Within optB88-vdW//PBE0-D3(BJ), the gas-phase reaction NbH3Cp2 → NbH3Cp + Cp (remark: not checked against measurements) is found to have a molar enthalpy of reaction at 298 K of 446.2 kJ/mol.

CCHCHCHCC(ads) on β-Mo$_2$N(001) (Mo/N-term.) was studied in rev-vdW-DF2, where its adsorbate net charge from Bader charge analysis equals -2.02 e, its work function shift on adsorption at 1 adsorbate per 1.08 nm² equals -0.08 eV and its wavenumber of the stiffest harmonic adsorbate mode equals 3052 cm⁻¹.

Within transition-state theory on RPBE//r2SCAN+rVV10, the reaction GeCl4(g) → GeCl3* + Cl* (dissociative adsorption; the two halves go to facing atoms of two dimer rows) at whichever two nearby dimer atoms give the lowest path (bare Ge and bare Ge) on clean (001) surface of germanium with 2×1 periodicity (2.56 nm² surface cell) (remark: r2SCAN+rVV10 missed its lab check on barriers; a barrierless path may exist) is found to have a log10(rate/s⁻¹) per free site from the gas at 1 Torr, 300 °C of -3.3, a log10(rate/s⁻¹) per free site from the gas at 1 Torr, 400 °C of -2.6 and a log10(rate/s⁻¹) per free site from the gas at 1 Torr, 500 °C of -2.0.

Within r2SCAN with HSE06 band edges, an Al-for-C substitution in 3C-SiC (remark: such peaks were too low in GaN; this method missed its lab check on levels) is found to have a peak emission energy E$_{em}$ for hole capture at charge -1 (if radiative) of 1.66 eV.

LuB$_4$ (P4/mbm) (structure optimized with r2SCAN) was studied in GGA-PBEsol, where its specific Sharvin conductance, (001) plane equals 0.357 ×10¹⁵ S/m², its specific Sharvin conductance, (100) plane equals 0.213 ×10¹⁵ S/m², its specific Sharvin conductance, (110) plane equals 0.207 ×10¹⁵ S/m², its specific Sharvin conductance, (101) plane equals 0.321 ×10¹⁵ S/m² and its specific Sharvin conductance, (111) plane equals 0.298 ×10¹⁵ S/m².

A Pt-for-Zr substitution in monoclinic ZrO$_2$ (P2$_1$/c) (lowest-energy configuration for each charge state) was studied in r²SCAN (remark: not checked against measurements), where its Ω$_{rel}$ at q = 0 equals 0.1 Å3, its slope of the defect formation energy versus biaxial strain in the (001) plane (tensile positive) for charge state 0 equals 86 meV/% and its ∂E$_{form}$/∂ε for [100] uniaxial loading with free lateral relaxation, tensile strain positive, charge 0 equals -14 meV/%.

Within HSE06 on r2SCAN geometries, an O atom (bonded to 3 In and 1 Ga; to 2 In and 1 Ga without the defect; 3.95 Å from the defect) at an O vacancy holding one H (charge -1; as H on metal; the missing O was bonded to 2 In and 2 Zn; nearest metals Zn at 2.0 Å, In at 2.3 Å, In at 2.4 Å, Ga at 2.5 Å and Zn at 2.6 Å) in amorphous InGaZnO_x (In/Ga/Zn molar ratio 3/1/1) (remark: such values missed their lab check; a learned potential made the glass; it may ionize in a larger cell; metals trap two of the electrons, and in HSE06 such forms are almost never as stable as charge +1; the sign means little, as η is near 1) is found to have a ¹⁷O quadrupole coupling C_Q (eQV_zz/h) of 3.69 MHz.

the gas-phase reaction TeMeBr → TeMe + Br was studied in CCSD(T)//PBE0-D3(BJ) (remark: spin-orbit coupling is treated only roughly), where its bond dissociation energy at 298 K (as an enthalpy) equals 208.1 kJ/mol.

CH$_3$NH$_2$* → CH$_3$NH* + H* on Al/Sc-terminated Al$_3$Sc(111) was studied in rev-vdW-DF2 (remark: not checked against measurements), where its ΔE$_{rxn}$ (species adsorbed separately) equals -0.32 eV.

An In atom (bonded to 5 O at 2.10 to 2.25 Å) in amorphous In-Ga-Zn oxide (In:Ga:Zn = 5:1:6) (defect-free, quenched sample 2) was studied in LAK on r2SCAN geometries (remark: such values missed their lab check, which had only other elements; a learned potential made the glass; the sign means little, as η is near 1), where its quadrupole coupling constant C_Q of ¹¹⁵In equals -215 MHz.

The reaction Si-O + HF → Si-F + H-O of one molecule with one Si-O bond in vitreous Al$_2$SiO$_5$ (at one 1.57 Å bond picked for a low transition state, with the attacked Si bonded to 4 O, and the leaving O to 1 Si and 1 Al at an angle of 121° to the bond, at the transition state) was studied in r2SCAN+rVV10 (remark: a learned potential made the glass; other bonds change too; the attacked bond doesn't fully break), where its separation between the Si under attack and the departing O equals 1.64 angstrom, its distance between the attacked Si and the F of the molecule equals 2.58 angstrom, its distance of the transferred hydrogen atom from the molecule's fluorine atom equals 1.16 angstrom and its O(leaving)–H(transferred) distance equals 1.19 angstrom.

The band of the symmetric N-H stretch of weakly hydrogen-bonded NH2 bonded to Si (7 modes per cell) at the reacting site before the step N-H* + MoF6 → N-MoF5* + HF on β-Si$_3$N$_4$(0001) with NH$_2$ and NH coverages of 6.0 and 6.0 nm⁻² (cell area 1.5 nm²) was studied in GGA-PBEsol, where its average length of the stretching bonds equals 1.023 angstrom.

Within harmonic transition-state theory on optB88-vdW//rev-vdW-DF2, the reaction Ir(CH3C(O)CHC(CH2)O)(acac)* → Ir(acac)* + CH3C(O)CHC(CH2)O* on Al/Ir-terminated IrAl(110) (acac: acetylacetonate) (remark: the same calculation in rev-vdW-DF2 missed its lab check on barriers; the barrier may be far too high, as the path may not begin at the reactant's lowest pose; DFT didn't follow the whole path) is found to have a log10 of the rate constant of the forward reaction in s⁻¹ at 200 °C of -3.4, a log10 of the rate constant of the forward reaction in s⁻¹ at 300 °C of -0.6, a log10 of the rate constant of the forward reaction in s⁻¹ at 400 °C of 1.5 and a log10 of the reverse reaction rate per site in s⁻¹ at unit coverages and 300 °C of -1.7.

The solute Cd on the (111) surface of Ni (Fm-3m) (unreconstructed, with the B step (close-packed, with a triangular microfacet), on the vicinal (332) surface with terraces 11.3 Å wide, one Cd per 7.3 Å of step, with Cd in place of a top-layer Ni atom at the step's foot) was studied in RPBE on rescaled PBEsol geometries, where its Cd magnetic moment equals 0.0 μB.

The intrinsic stacking fault (ISF) on (111) in Rh (Fm$\bar{3}$m) (2% in-plane biaxial tension (strain)) was studied in r²SCAN (remark: not checked against measurements), where its planar fault energy equals 207 mJ/m².

Within HSE, the H-Zr pair (H$_\text{i}$–Zr$_\text{Si}$) in alpha-quartz SiO$_2$ (spin-1/2 center with charge 0 and roughly C1 symmetry) (remark: this charge is never the stable one) is found to have a total hydrogen spin population of 0.02 electrons, a total oxygen spin population of 0.30 electrons, a total silicon spin population of 0.09 electrons and a total zirconium spin population of 0.59 electrons.

Within optB88-vdW//rev-vdW-DF2, cyclo-CCHCH$_2$CH$_2$CHCH_ads at the Co(0001) surface (remark: the same calculation in rev-vdW-DF2 missed its lab check) is found to have a formation energy referenced to gas-phase CH$_4$ and H$_2$ of 5.62 eV.

Pca2₁ ZrO$_2$ with 3.12% Sr on cation sites, compensated by vacancies on 1.56% of O sites (film orientation (001), biaxial strain +2%, one Zr$_{31}$SrO$_{63}$ SQS, switching path: uniform, via tetragonal) was studied in r2SCAN+rVV10 (remark: this method missed its lab check; the tetragonal structure is no minimum here, so the path may pass by others; real films switch at far lower fields), where its homogeneous-switching coercive field from the path's steepest slope, forward equals 7.1 MV/cm and its intrinsic switching field from the maximum slope of the energy path, backward equals 3.7 MV/cm.

Within PBEsol on HSE06 geometries, the vacancy-Al pair (Vac$_\text{O}$–Al$_\text{Sn}$) in rutile SnO$_2$ (charge +2, spin 1/2, about Cs symmetry, nucleus: Sn with 6 O at 2.02 to 2.24 Å, 2.24 Å from the atom with the most spin) is found to have a Voronoi atomic spin population ρ of -0.006 electrons.

Within r2SCAN+rVV10, the ligand transfer F* + In(CH3)3 → CH3* + InF(CH3)2, which hands CH3 to a top Hf atom (originally bonded to 5 F and 1 O) on non-crystalline HfO$_2$ with 6.7 F atoms per square nanometre (1.19 nm² surface cell) (remark: this method missed its lab check on barriers; a higher saddle may lie on the way; a lower path may exist; one patch of a glass that a learned potential made; the barrier may be largely the molecule's release from another site; the ligand ends on another atom; the surface is metastable, as it has a lower form) is found to have an overall barrier including desorption (largest rise from any state to a later one) of 2.45 eV.

the TaC/o-Hf$_{0.5}$Zr$_{0.5}$O$_2$/TaC stack in short circuit ((001)-oriented Pca2_1 film, C-terminated (111) electrodes) (8 cation planes thick, ordered alloy, rock-salt TaC strained to fit the film, single domain, polarization counted from cubic fluorite) was studied in HSE06 band edges on the r2SCAN+rVV10 line-up (remark: this method missed its lab check; an electrode reconstructed; an interface reacted), where its n-type SBH (polarization away from the interface) equals 2.62 eV, its electron injection barrier at the electrode to which the polarization points equals 2.80 eV, its hole Schottky barrier height with polarization pointing away from the interface equals 3.20 eV and its p-type Schottky barrier with polarisation pointing towards the interface equals 3.03 eV.

Within r²SCAN, an O atom (bonded to 4 In; 2.60 Å from the defect) at an O vacancy holding one H (charge +1; as H on metal; the missing O was bonded to 4 In; nearest metals In at 2.2 Å, In at 2.2 Å, In at 2.5 Å, In at 3.1 Å and Zn at 3.4 Å) in amorphous InGaZnO_x (In/Ga/Zn molar ratio 10/1/1) (remark: not checked against measurements; a learned potential made the glass; without the cell's charged background, about 0.2 eV higher per unit of positive charge; with the core hole its sign may differ) is found to have an initial-state O 1s core-level shift (CLS) from the mean O binding energy in the defect-free film of 0.34 eV and a ΔE$_B$(O 1s, initial state) with respect to the same site in the defect-free cell of 0.16 eV.

Within r2SCAN+rVV10 with HSE06 band edges, K on In's site in zinc-blende InP (F-43m) (remark: a further charge may be stable) is found to have a most positive thermodynamically stable charge state of 0.00 e and a lowest thermodynamically stable charge state of -2 e.

Butylphosphonic acid adsorbed on Si(100)-(2×1), with one H on each dimer atom (1.18 nm² cell, gas at 10 Pa) was studied in transition-state theory on r2SCAN+rVV10 (remark: not checked against measurements), where its log10 θ$_{eq}$ of the intact molecule at 250 °C, neglecting reactions equals -8.8.